Task: estimate the r2SCAN result for Al$_7$W$_{12}$TcO$_{48}$ (P1, triclinic).
Answer: calculated band-gap energy 0.63 eV

Task: estimate the r²SCAN+rVV10 result for a neutral Te vacancy in Ac2Ge2Te (R-3m).
Answer: change in net magnetic moment per vacancy 0.00 μ_B

Task: estimate the r2SCAN result for a (331) slab of Heusler Co$_2$MnSi (Fm$\bar{3}$m, cubic).
Answer: surface energy γ 2.65 J m⁻²

Task: estimate the r2SCAN result for NaMgP (P4/nmm, tetragonal) (elements: metals).
Answer: formation energy E$_f$ of the most favorable swap defect between two different elements 1.64 eV

Task: estimate the DD-r²SCANH with spin-orbit coupling result for Na$_2$ZrTe$_3$ (C2/m, monoclinic).
Answer: smallest vertical gap relative to the band gap E$_g$, both from DD-r2SCANH 0.34 eV

Q: What does r2SCAN give for a (110) slab of Ta$_3$In (P4/mmm, tetragonal)?
A: The work function Φ is 4.79 eV.

Q: What does r²SCAN+rVV10 give for Cu$_2$MnSiTe$_4$ (I$\bar{4}$2m, tetragonal)?
A: The total magnetic moment per atom is 0.00 μ_B/atom.

Q: What does r2SCAN give for Heusler Fe$_2$CrAl?
A: The V/N is 12.0 A^3/atom.

Task: estimate the r2SCAN result for Sr2HfS4 (Pbca).
Answer: V/N 26.0 A^3/atom

Q: What does r2SCAN give for a neutral oxygen vacancy defect (VO) in Bi$_2$MgSnO$_6$ (R3, rhombohedral)?
A: The change in net magnetic moment per vacancy is 0.00 μ_B.

Q: What does RPBE give for a (111) slab of ScFePd$_6$ (Fm$\bar{3}$m, cubic)?
A: The RPBE adsorption energy of O is 0.17 eV, the adsorption energy of CO calculated with the RPBE functional is -1.54 eV and the RPBE-calculated ΔE$_{ads}$(O) − ΔE$_{ads}$(CO) is 1.713 eV.

Q: What does the study of a defect (r²SCAN, against HSE06's band edges) give for an oxygen self-interstitial (O$_{\mathrm{i}}$) in Bi$_2$ZrO$_5$ (Pnma, orthorhombic)?
A: The defect formation energy for a midgap Fermi level, minimized over the allowed atomic chemical potentials is 1.69 eV and the interstitial formation energy at mid-gap (elemental reference) is 0.59 eV.

Q: What does HSE06 give for Tl$_3$Sb$_2$Cl$_9$ (Pnma, orthorhombic)?
A: The calculated band-gap energy is 3.26 eV.

Task: estimate the r2SCAN result for a (110) slab of CaGa$_2$O$_4$ (Pna2$_1$, orthorhombic) (remark: may be polar).
Answer: surface energy γ 1.32 J m⁻²

Task: estimate the the study of doping limits (r²SCAN, against HSE06's band edges) result for Mg$_2$TeO$_5$ (Cmcm, orthorhombic).
Answer: p-type Fermi level limit above E$_v$ 1.47 eV and n-type doping limit below the CBM 0.29 eV

Q: What does r2SCAN give for Ba$_7$MnRu$_{16}$O$_{48}$ (P31m, trigonal)?
A: The V/N is 14.8 A^3/atom.